According to CCSD(T)//PBE0-D3(BJ), the gas-phase reaction SrI2 → SrI + I (remark: not checked against measurements) has a bond dissociation enthalpy at 298 K of 346.8 kJ/mol. According to ωB97M-V//ωB97X-D3(BJ), the gas-phase dissociation FeBr(CO)3⁺ → FeBr(CO)2 + CO⁺ (remark: not checked against measurements; far from the other functionals; a ground state's spin is unsure) has a dissociation energy at 0 K of 7.30 eV. According to TASK on r²SCAN geometries, Sc-doped InGaZnO<sub>4</sub> (R3m, 6.25% of In sites, 7.7×10²⁰ cm⁻³) (crystal with separate Ga and Zn layers, neutral dopants in a periodic supercell, undoped r2SCAN lattice parameters, without SOC) (remark: not checked against measurements) has a dopant scattering potential for electrons (rms matrix element times cell volume, between states 0.60 Å⁻¹ apart and 1.09 eV from the band edge) of 63 eV Å³. At the LAK level, 6R-calcium disilicide (R-3m, #166) (remark: not checked against measurements) shows a ballistic conductance per area (across the (0001) plane) of 0.0888 ×10¹⁵ S/m², a ballistic conductance per area (across the (10-10) plane) of 0.157 ×10¹⁵ S/m², a ballistic conductance per area (across the (11-20) plane) of 0.157 ×10¹⁵ S/m², a ballistic conductance per area (across the (10-11) plane) of 0.158 ×10¹⁵ S/m² and a ballistic conductance per area (mean over all planes) of 0.144 ×10¹⁵ S/m². According to LC-ωPBE-D3(BJ)/SMD//B3LYP-D4, the aqueous oxidation of the Ge-Ge bond of GeH2(GeH3)-GeH3 (a cluster model of germanium) by ClO⁻ (3 further explicit waters, etchant at 1 mol/L, one-step oxidation) (remark: this method missed its lab check) has a Gibbs energy of the reactant complex relative to the separated reactants (25 °C) of 28.8 kJ/mol, a Gibbs energy of the transition state relative to the separated reactants (2 Ge-O bonds form, Ge-Ge breaks and O-Cl breaks, 25 °C) of 161.1 kJ/mol and a Gibbs energy of the product complex relative to the separated reactants (25 °C) of -302.4 kJ/mol. At the PBE0-D3(BJ)//ωB97X-D3(BJ) level, the gas-phase dissociative ionization e⁻ + ZrCl3(SMe) → ZrCl2(SMe)⁺ + Cl + 2 e⁻ (remark: not checked against measurements) shows a thermochemical threshold energy at 0 K of 12.14 eV. According to rev-vdW-DF2, Si<sub>2</sub>H<sub>6</sub> on Si-precovered (8.8 nm⁻²), Si-terminated C54-TiSi<sub>2</sub>(111) (1.36 nm² surface supercell) has a longest Si-H bond length within the adsorbate of 1.50 Å and a Si-Si bond length within the adsorbate of 2.35 Å. According to a collision-limit estimate on ωB97M-V//PBE0-D3(BJ), the gas-phase reaction SeH(NiPr2) → SeH + NiPr2 (remark: not checked against measurements) has a log10 of an upper bound on the high-pressure rate constant in s⁻¹ (200 °C) of -2.3, a log10 of an upper bound on the high-pressure rate constant in s⁻¹ (300 °C) of 1.3 and a log10 of an upper bound on the high-pressure rate constant in s⁻¹ (400 °C) of 3.8. According to r²SCAN, Li<sub>Al</sub>-O<sub>N</sub> in aluminum nitride (lowest-energy configuration for each charge state) (remark: the spin is unsure; not checked against measurements) has a transition level above valence band (+1/0) of 0.14 eV, a pressure coefficient of the transition level's height above the valence band (+1/0) of -5 meV/GPa and a pressure coefficient of the transition level's depth below the conduction band (+1/0) of 47 meV/GPa. At the r²SCAN+rVV10 level, the reaction O-H* + HfCl4 → O-HfCl3* + HCl on hydroxylated monoclinic HfO2(-111), with 2.3 terminal OH and 2.3 bridging OH per nm² (1.31 nm² cell) (remark: not checked against measurements) shows a reaction energy (from the separated reactants to the adsorbed products) of -2.49 eV, a reaction energy (from the separated reactants to the separated products) of -1.77 eV and a desorption energy of the gaseous product of 0.72 eV. At the r²SCAN+rVV10 level, one Cu atom on free-standing monolayer 1H-MoS2 with two S vacancies, one in each face and as close as they can be, at 4% biaxial tension (where it lands) shows a Bader charge of Cu of 0.04 e, a Hirshfeld moment of Cu of 0.06 μB, a net spin moment of 1 μB and a shortest Cu-Mo distance of 2.58 Å. At the B2GP-PLYP-D3(BJ)//ωB97X-D3(BJ) level, the gas-phase dissociative ionization e⁻ + allyl → C2H3⁺ + CH2 + 2 e⁻ (parent molecule: allyl radical) (remark: not checked against measurements) shows a thermochemical threshold energy at 0 K of 13.84 eV. At the r²SCAN+rVV10 level, the reaction Si-H + HF → Si-F + H2 of one molecule with one Si-H bond in amorphous hydrogenated silicon carbonitride (a-SiCN:H) containing 21 at.% hydrogen (Si<sub>46</sub>N<sub>32</sub>C<sub>26</sub>H<sub>28</sub> model) (at one 1.49 Å bond picked as typical, with the attacked Si bonded to H at 1.49, N at 1.81, C at 1.94 and C at 2.13 Å, and the leaving H to 1 Si) (remark: barely checked against measurements; the glass is a bond-switching model; this glass's gap and easiest reactions may be those of defects; probably about 0.2 eV too low, to judge by coupled cluster on molecules) shows a transition-state energy (relative to the free gas and the empty glass) of 0.95 eV and an activation barrier (from the molecule's lowest state beside the bond) of 2.01 eV. According to transition-state theory on PBE0-D3(BJ), the gas-phase reaction InH2(OH) → InH + H2O (remark: not checked against measurements) has a log10 of the high-pressure rate constant in s⁻¹ (200 °C) of -6.3, a log10 of the high-pressure rate constant in s⁻¹ (300 °C) of -2.8 and a log10 of the high-pressure rate constant in s⁻¹ (400 °C) of -0.3. At the r²SCAN+rVV10 level, HfCl4 adsorbed on a full inhibitor layer of (dimethylamino)trimethylsilane (bound by SiMe3(NMe2) + H* → SiC3H9* + C2H7N; 2.5 per nm²) on amorphous Si<sub>2</sub>N<sub>2</sub>O surface model with NH<sub>2</sub>, OH and NH groups at respective areal densities of 1.7, 3.4 and 3.4 nm⁻² (1.18 nm² surface unit cell) (remark: not checked against measurements; one patch of a glass that a learned potential made; the slab has a lower form) shows a molecular adsorption energy (negative if bound) of -0.54 eV. According to r²SCAN+rVV10, Cr(CO)<sub>6</sub> adsorbed at the hydroxylated (001) surface of anatase TiO<sub>2</sub>, with a terminal OH density of 4.7 nm⁻² (molecular adsorption, coverage 0.78 nm⁻²) (remark: the real surface's reconstruction is left out) has a net Bader charge on the adsorbate of -0.01 e and a vacuum level shift on adsorption of -0.07 eV. At the HSE06 (partly with r²SCAN force constants) + T-matrix and Boltzmann transport level, the point defect Fe<sub>In</sub> in indium arsenide (defect conc. 1E20/cm³, zero charge, 5 unpaired e⁻) (remark: the same calculation in r2SCAN missed its lab check; leaves out scattering by the defect's spin or reorientation) shows a lattice thermal conductivity at 200 K of 30.5 W/(m K), a lattice thermal conductivity at 400 K of 15.6 W/(m K) and a lattice thermal conductivity at 600 K of 10.0 W/(m K). At the one-shot HSE06 on r²SCAN+rVV10 orbitals and geometries level, an unsupported 6-cation-layer (001) slab cleaved from ferroelectric o-HfO<sub>2</sub> (Pca21) (polar axis along c, 1×2 supercell (52 Å²) with 2 OH⁻ adsorbed on the positive surface and 2 H⁺ on the negative surface, 2 Dy substituting for Hf and 1 oxygen vacancy, dopants in the outermost cation layer of the negative polar surface) (remark: not checked against measurements; sensitive to the arrangement of H; the k-mesh can miss a band edge; 4f levels left out) shows an ionisation energy (polarization's positive face) of 7.63 eV, an ionisation energy (polarization's negative face) of 6.65 eV, an electron affinity (polarization's positive face) of 2.64 eV, an electron affinity (polarization's negative face) of 1.66 eV and a computed band gap (counting any surface states) of 4.99 eV. At the r²SCAN with HSE06 band edges level, S on N's site in ScAl7N8 (Cm) (an ordered alloy, on the 2a site with 4 Al neighbours at a mean 1.94 Å, in the growth that favours it most, with chemical potentials relative to the elements of -2.97 eV for S and -3.05 eV for N) (remark: the host itself is unstable; the chemical potentials are unsure; not converged with the cell's size; not checked against measurements) shows a formation energy with Fermi level at valence band top (charge +1) of -1.67 eV, a formation energy with Fermi level at valence band top (charge -1) of 9.21 eV and a formation energy with Fermi level in mid gap of 1.00 eV. According to RPBE on r²SCAN geometries, vacancy-assisted Ta migration in nickel monoaluminide (Pm-3m, #221) (Ni-site substitutional–vacancy pair, vacancy also on the Ni site) (remark: not checked against measurements; an upper bound; activation energies built on it missed their lab check) has a migration barrier (in all three dimensions) of 2.40 eV and a top of the highest hop in which the guest moves (above the lowest guest-vacancy pair) of 1.51 eV. At the dielectric-dependent range-separated hybrid r²SCAN level, Sn_W in free-standing monolayer 2H-WS<sub>2</sub> shows a highest stable charge of 1 e and a lowest stable charge of -2 e. According to r²SCAN ΔSCF on r²SCAN+rVV10 geometries, a C atom (bonded to H and 2 C; one of 2 alike) of intact adsorbed (benzene)(1,3-cyclohexadiene)ruthenium on O(2×1)/Mo(110) with threefold-hollow adsorption at θ_O = 0.5 (coverage 0.89 × 10¹⁴ cm⁻²) (remark: not checked against measurements; partly dissociated, with a bond stretched by over 18%; at best metastable, as a reacted form is lower) has a core-level C 1s binding-energy shift (relative to C bonded to H, 2 C and Ru in gaseous Ru(C6H6)(chd), 1.41, 1.42 and 2.21 Å from its heavy neighbours, after adding the adsorbate-free surface's work function) of -1.49 eV, an initial-state part of the C 1s shift (relative to C bonded to H, 2 C and Ru in gaseous Ru(C6H6)(chd), 1.41, 1.42 and 2.21 Å from its heavy neighbours, after adding the adsorbate-free surface's work function) of 0.54 eV and a final-state (screening) part of the C 1s shift (relative to C bonded to H, 2 C and Ru in gaseous Ru(C6H6)(chd), 1.41, 1.42 and 2.21 Å from its heavy neighbours, after adding the adsorbate-free surface's work function) of -2.03 eV. At the GGA-PBEsol level, the 4-formula-unit SrTiO<sub>3</sub> perovskite supercell with 1 Zn substituted for Sr (stress-free, space group Pm, pseudocubic axes a ≤ b ≤ c) (remark: not checked against measurements; the cell is polar, so this may be a frozen ferroelectric's response; omits the quantum motion that keeps real SrTiO3 non-polar; includes local shifts around the defects) shows an ionic polarization from formal charges of 43.3 μC/cm². At the rev-vdW-DF2//r²SCAN+rVV10 level, the reaction O-H* + RuO4 → O* and (RuO4·H)* on Cu<sub>2</sub>O(100) surface bearing 5.6 bridging OH groups per nm², representing the native oxide of copper (1.43 nm² surface unit cell) (remark: r2SCAN+rVV10 missed its lab check on barriers; an electron probably moves on adsorption; its electronic state is in doubt) shows an activation barrier (from the adsorbed state) of 0.62 eV. At the ωB97M-V/SMD//B3LYP-D4 level, HF-mediated Si–N bond scission in the SiCN model cluster Si(NH<sub>2</sub>)<sub>3</sub>-NHSi(CH<sub>3</sub>)<sub>3</sub> in water (plus 3 explicit H2O, etchant conc. 1 M, proceeding associatively) (remark: this method missed its lab check) shows a Gibbs energy of the fourth transition state relative to the separated reactants (Si-N breaks, 25 °C) of -15.5 kJ/mol and a Gibbs energy of the product complex relative to the separated reactants (25 °C) of -75.2 kJ/mol. According to HSE06 on r²SCAN geometries, an O atom (bonded to 2 In and 2 Zn; 3.16 Å from the defect) at an O vacancy (charge +2; the missing O was bonded to 1 In and 3 Zn; nearest metals Zn at 2.3 Å, Zn at 2.3 Å, Zn at 2.5 Å, In at 2.5 Å and Zn at 3.0 Å) in amorphous In-Zn-O with In:Zn = 1:1 (remark: such values missed their lab check; a learned potential made the glass) has a quadrupole coupling C_Q of ¹⁷O of 3.25 MHz. According to HSE, Mn on Ga's site in wurtzite GaN (P63mc) (charge 0, spin 2, about C3v symmetry, nucleus: N with 4 Ga at 1.94 to 1.95 Å, 4.92 Å from the atom with the most spin, mean of 6 alike) has an isotropic ¹⁴N hyperfine coupling a of 0.57 MHz, an axial ¹⁴N hyperfine coupling b (A∥ = a + 2b) of 0.11 MHz, a quadrupole coupling eQVzz/h of ¹⁴N of -0.14 MHz, a field-gradient asymmetry η of 0.49, a net spin on the atom (in its Voronoi cell) of 0.005 electrons and a net s spin on the atom (in its PAW sphere) of 0.001 electrons. According to TASK, interstitial H near the interface of SiO2 on 4H-SiC(1-100) (2.0 Å into the 4H-SiC from interface 1, bonded to 1 C + 1 Si at charge +1, bonded to 1 C at charge -1) (remark: one site in one model; a metastable level in HSE06; the same calculation in HSE06 missed its lab check) has a transition level above valence band of 4H-SiC (+1/0) of 1.58 eV and a transition level above valence band of 4H-SiC (0/-1) of 1.01 eV. At the HISS level, interstitial B in zinc-blende SiGe (F-43m) (an ordered alloy, net spin 0 μB at charge +1 and 1 μB at charge 0, in a metastable form at charge 0) (remark: one charge is never the lowest (negative U); one vibration describes it poorly; from an extrapolated curve; such values missed their lab check) shows a Huang Rhys factor (charge 0, from the geometry of charge +1) of 38. According to RPBE//rev-vdW-DF2, the reaction ZnF2* → ZnF* + F* on Rh(111) has an activation barrier from the adsorbed reactant of 0.18 eV and an energy of the transition state relative to the gas-phase reactant of -0.49 eV. At the a mean-field microkinetic model on optB88-vdW//rev-vdW-DF2 (worse than guessing on published processes) level, Ru growth on Ru(0001) by thermal ALD with successive exposures to dicarbonyl(cyclopentadienyl)methylruthenium, O<sub>3</sub> and H<sub>2</sub> (doses: 10 Pa for 2 s then 100 Pa for 10 s then 100 Pa for 10 s, with 5 s purges) (remark: this model missed its lab check; the model has no sink for the precursor's carbon, so any that stays limits growth; no growth of Ru, with solid C favoured; that may be false, as this functional puts deposition too far uphill) shows a net Ru growth per cycle (200 °C) of 0.00 atoms/nm². According to LDA, the 8-formula-unit anatase TiO<sub>2</sub> cell containing 2 Al_Ti and 1 oxygen vacancy (V_O) (space group P-1, lowest-energy configuration sampled, fully relaxed at zero pressure, a ≤ b in the parent anatase frame, single domain, strain held fixed, 0 K) (remark: the same calculation in r2SCAN+rVV10 missed its lab check; the anatase cell is partly reconstructed; a lower form of the anatase cell exists; its symmetry isn't settled) has a mean static permittivity of 18.7, a static permittivity along a of 16.8, a static permittivity along b of 20.7 and a static permittivity along c of 18.5.